HSE06//r2SCAN+rVV10 run on HF-adsorbed rutile GeO2(110) (surface density 5.6 HF nm⁻², no preadsorbed species), removal of one surface atom as H2O(g), simulation cell with a 1.07 nm² cross-section parallel to the surface (remark: not checked against measurements; an upper bound; sensitive to the slab's thickness) finished: ΔE_removal at the most favorable site found, with any ligands drawn from the surface = 3.24 eV
rev-vdW-DF2//r2SCAN+rVV10 run on clean hexagonal La2O3(0001) after uptake of 11.6 HF/nm², removal of one surface atom as LaF3(g), simulation cell with a 1.20 nm² cross-section parallel to the surface (remark: not checked against measurements; a rebuilt layer, which a real surface needn't reach; an upper bound) finished: ΔE_removal at the most favorable site found, with any ligands drawn from the surface = 3.75 eV
rev-vdW-DF2//r2SCAN+rVV10 run on germanium (111), monolayer hydrogen-terminated (one H per top Ge atom), after 7.2 H per nm² are replaced by bromine, removal of one surface atom as GeBr(g), simulation cell with a 1.25 nm² cross-section parallel to the surface (remark: not checked against measurements; an upper bound) finished: ΔE_removal at the most favorable site found, with any ligands drawn from the surface = 3.51 eV
RPBE//r2SCAN+rVV10 run on initially clean Ag(111) after adsorption of 3.5 N atoms per nm², removal of one surface atom as Ag(g), simulation cell with a 0.86 nm² cross-section parallel to the surface (remark: not checked against measurements; a rebuilt layer, which a real surface needn't reach; an upper bound; r2SCAN+rVV10's magnetism here may be an artefact) finished: ΔE_removal at the most favorable site found, with any ligands drawn from the surface = 1.87 eV
r2SCAN+rVV10 run on initially bare Si(111), with adatoms and rest atoms (2×2), after adsorbing 19.5 F per nm², removal of one surface atom as SiF3(g), 1.53 nm² cell (remark: not checked against measurements; a rebuilt layer, which a real surface needn't reach; an upper bound) finished: ΔE_removal at the most favorable site found, with any ligands drawn from the surface = 3.16 eV
r2SCAN+rVV10 run on initially bare GaAs(110), after adsorbing 6.7 HCl per nm², removal of one surface atom as GaCl(g), 1.35 nm² cell (remark: not checked against measurements; a rebuilt layer, which a real surface needn't reach; an upper bound) finished: ΔE_removal at the most favorable site found, with any ligands drawn from the surface = 2.43 eV
rev-vdW-DF2//r2SCAN+rVV10 run on fluorinated anatase TiO2(001), with 4.7 terminal F per nm², after adsorbing 6.2 HF per nm², removal of one surface atom as H2O(g), 1.28 nm² cell (remark: not checked against measurements; a rebuilt layer, which a real surface needn't reach; an upper bound) finished: ΔE_removal at the most favorable site found, with any ligands drawn from the surface = 0.89 eV
r2SCAN+rVV10 run on HF-modified AlN(0001) (8.0 HF adsorbed per nm², top Al initially 75% OH-capped and 25% H2O-capped), removal of one surface atom as AlF3(g), simulation cell with a 1.00 nm² cross-section parallel to the surface (remark: not checked against measurements; a rebuilt layer, which a real surface needn't reach; an upper bound; the polar slab has an unscreened field; the starting surface has a lower form) finished: ΔE_removal at the most favorable site found, with any ligands drawn from the surface = 5.01 eV
rev-vdW-DF2//r2SCAN+rVV10 run on SrTiO3(001) (tetragonal, SrO-terminated), bare before adsorption of 2.5 HCl per nm², removal of one surface atom as SrCl2(g), simulation cell with a 1.21 nm² cross-section parallel to the surface (remark: not checked against measurements; an upper bound) finished: ΔE_removal at the most favorable site found, with any ligands drawn from the surface = 4.18 eV
r2SCAN+rVV10 run on fluorinated bixbyite Y2O3(111) (3.1 bridging F/nm²) after adsorption of 4.1 HF/nm², removal of one surface atom as H2O(g), simulation cell with a 1.94 nm² cross-section parallel to the surface (remark: not checked against measurements; a rebuilt layer, which a real surface needn't reach; an upper bound) finished: ΔE_removal at the most favorable site found, with any ligands drawn from the surface = 1.51 eV
rev-vdW-DF2//r2SCAN+rVV10 run on F-for-H exchanged 4H-SiC(000-1) (12.2 per nm²) starting from one H on every top C, removal of one surface atom as SiF(g), simulation cell with a 0.98 nm² cross-section parallel to the surface (remark: not checked against measurements; a rebuilt layer, which a real surface needn't reach; an upper bound; on the hexagonally stacked one of this polytype's two terraces) finished: ΔE_removal at the most favorable site found, with any ligands drawn from the surface = 7.17 eV
RPBE//r2SCAN+rVV10 run on initially clean Ru(10-10) after adsorption of 6.5 Br atoms per nm², removal of one surface atom as RuBr4(g), simulation cell with a 0.92 nm² cross-section parallel to the surface (remark: not checked against measurements; an upper bound; its electronic state is in doubt; r2SCAN+rVV10's magnetism here may be an artefact) finished: ΔE_removal at the most favorable site found, with any ligands drawn from the surface = 6.25 eV
r2SCAN+rVV10 run on 4.9 Cl atoms nm⁻² on initially bare Si0.5Ge0.5(100) with p(2×2) buckled dimers, removal of one surface atom as GeCl(g), simulation cell with a 1.23 nm² cross-section parallel to the surface (remark: not checked against measurements; an upper bound; one random arrangement of the alloy) finished: ΔE_removal at the most favorable site found, with any ligands drawn from the surface = 4.94 eV
r2SCAN+rVV10 run on initially clean amorphous InGaZnO4 after adsorption of 3.4 HCl/nm², removal of one surface atom as GaCl3(g), simulation cell with a 1.16 nm² cross-section parallel to the surface (remark: not checked against measurements; a rebuilt layer, which a real surface needn't reach; an upper bound; one patch of a glass that a learned potential made) finished: ΔE_removal at the most favorable site found, with any ligands drawn from the surface = 5.47 eV
rev-vdW-DF2//r2SCAN+rVV10 run on ZrN (100) surface, bare before adsorption, with 4.8 × 10¹⁴ Br atoms/cm² adsorbed, removal of one surface atom as ZrBr4(g), simulation cell with a 0.84 nm² cross-section parallel to the surface (remark: not checked against measurements; an upper bound) finished: ΔE_removal at the most favorable site found, with any ligands drawn from the surface = 6.21 eV
HSE06//r2SCAN+rVV10 run on InP (110) surface, bare before adsorption, with 2.7 × 10¹⁴ I atoms/cm² adsorbed, removal of one surface atom as InI3(g), simulation cell with a 1.47 nm² cross-section parallel to the surface (remark: not checked against measurements; a rebuilt layer, which a real surface needn't reach; an upper bound) finished: ΔE_removal at the most favorable site found, with any ligands drawn from the surface = 4.13 eV